DFT results

1. Pd3Pt3GeSi2 (#143): r2SCAN+SOC average DOS within approximately ±0.4 eV of the Fermi level 0.210 states/eV per atom
2. Pd3V4 (#191): HSE06 average DOS within approximately ±0.4 eV of the Fermi level 0.722 states/eV per atom, highest Γ-point phonon frequency of the simulation cell 386.0 cm^-1
3. Ta4PtNi (P4/mcc): PBEsol average DOS within approximately ±0.4 eV of the Fermi level 0.878 states/eV per atom, Hill shear modulus 100.2 GPa, E_Hill 264.2 GPa, elastic stiffness constant C11 362.6 GPa, elastic stiffness constant C12 207.8 GPa, elastic stiffness constant C13 146.2 GPa
4. Zr3C2O (C2/m), N substituting for O, 1 in 6: r2SCAN+rVV10 average DOS within approximately ±0.4 eV of the Fermi level 0.246 states/eV per atom
5. AuPd8Fe2 (#12): HSE12 average DOS within approximately ±0.4 eV of the Fermi level 0.343 states/eV per atom, spin polarization near the Fermi level -43.39 %, maximum local spin moment 3.914 μB
6. InAu2Sb (Pmmn): PBEsol average DOS within approximately ±0.4 eV of the Fermi level 0.349 states/eV per atom
7. Rh3Ge2 (#164): optB86b-vdW (remark: doubtful) average DOS within approximately ±0.4 eV of the Fermi level 0.319 states/eV per atom
8. Ag4Zn4Pt (#8): PBEsol (remark: doubtful: the cells may differ in a second way, such as a distortion that only some of them made, so their differences needn't come from the stated change) average DOS within approximately ±0.4 eV of the Fermi level 0.278 states/eV per atom
9. Ca2SrBa9 (#123), neutral O in an interstitial position, 24-atom cell: r2SCAN average DOS within approximately ±0.4 eV of the Fermi level 1.329 states/eV per atom
10. Cu3AgSr2As4 (#21): PBEsol average DOS within approximately ±0.4 eV of the Fermi level 0.325 states/eV per atom
11. Ir3B2 (#43): rVV10 average DOS within approximately ±0.4 eV of the Fermi level 0.582 states/eV per atom
12. Cu3PSe4 (#215), Sb atom occupying a Se lattice site, 1 in 16: r2SCAN average DOS within approximately ±0.4 eV of the Fermi level 0.355 states/eV per atom
13. ReSrBa2O6 (#12): r2SCAN+rVV10 average DOS within approximately ±0.4 eV of the Fermi level 0.518 states/eV per atom
14. TiNb3Co7Cu (R3m): r2SCAN average DOS within approximately ±0.4 eV of the Fermi level 1.286 states/eV per atom
15. SnGeSi7C3 (Cm): HSE06 average DOS within approximately ±0.4 eV of the Fermi level 0.127 states/eV per atom
16. Au4Pd2Ca (#139), Ga atom occupying an Au lattice site, 1 in 16: HSE06 average DOS within approximately ±0.4 eV of the Fermi level 0.241 states/eV per atom
17. Fe2Ce5B6 (#166): PBEsol average DOS within approximately ±0.4 eV of the Fermi level 1.093 states/eV per atom
18. WAlC2 (P3m1): PBEsol average DOS within approximately ±0.4 eV of the Fermi level 0.372 states/eV per atom
19. Ni2Si3 (P63/mmc), Co substituting for Ni, 1 in 12: r2SCAN average DOS within approximately ±0.4 eV of the Fermi level 0.278 states/eV per atom
20. Ba2MnPt3Sn4 (P-4m2), neutral Mn-on-Pt antisite (5-fold site), 30-atom cell: r2SCAN average DOS within approximately ±0.4 eV of the Fermi level 0.479 states/eV per atom, spin polarization near the Fermi level -2.06 %, net μ_spin per cell 15.89 μB, maximum local spin moment 4.186 μB
21. BaMo3Te3 (P63/m): PBEsol average DOS within approximately ±0.4 eV of the Fermi level 0.553 states/eV per atom, Hill shear modulus 32.37 GPa, E_Hill 81.56 GPa, elastic stiffness constant C11 72.50 GPa, elastic stiffness constant C12 35.12 GPa, elastic stiffness constant C13 35.26 GPa
22. Co5Rh3Ru2 (#156): HSE06 average DOS within approximately ±0.4 eV of the Fermi level 0.575 states/eV per atom, spin polarization near the Fermi level -6.22 %, maximum local spin moment 2.314 μB
23. Hf5Te4 (#87), Sr atom occupying a Hf lattice site (13-fold site), 1 in 15: PBEsol average DOS within approximately ±0.4 eV of the Fermi level 0.613 states/eV per atom
24. β-AuTi3, W atom occupying an Au lattice site, 6.25% W: optPBE-vdW average DOS within approximately ±0.4 eV of the Fermi level 1.237 states/eV per atom
25. InAu5Ge (#123): LDA average DOS within approximately ±0.4 eV of the Fermi level 0.321 states/eV per atom
26. AuPtCa2 (#225), neutral Au-on-Pt antisite, 32-atom cell: HSE12s average DOS within approximately ±0.4 eV of the Fermi level 0.404 states/eV per atom
27. SnGe5C2 (Cm): PBEsol (remark: doubtful: it relaxed to a cell whose proportions differ from the given one's by over 8%) average DOS within approximately ±0.4 eV of the Fermi level 0.076 states/eV per atom
28. Sc2HfTaC4 (P2/m): OFR2 average DOS within approximately ±0.4 eV of the Fermi level 0.327 states/eV per atom
29. AuInSn (F-43m), Ga substituting for In, 1 in 8: LDA (remark: doubtful) average DOS within approximately ±0.4 eV of the Fermi level 0.337 states/eV per atom
30. Zn3Ni2Sr (#191), Co atom occupying a Ni lattice site, 1 in 12: HSE06 average DOS within approximately ±0.4 eV of the Fermi level 0.393 states/eV per atom
31. LaY2AlC (P2/m), Zr substituting for La, 1 in 6: HSE06 average DOS within approximately ±0.4 eV of the Fermi level 0.247 states/eV per atom
32. In2AlPAs2 (P-3m1), neutral As vacancy, 24-atom cell: TASK average DOS within approximately ±0.4 eV of the Fermi level 0.229 states/eV per atom